crystal  functional  E_rel (start = 0) [eV]
Si: the Si(001) surface with 1 Cl and 2 H added, structure c50530  Ours   (PBEsol)  -5.93
HfO2: monoclinic HfO2 with 1 N and 1 O added, in charge state −1, structure a0283b  r2SCAN  -2.48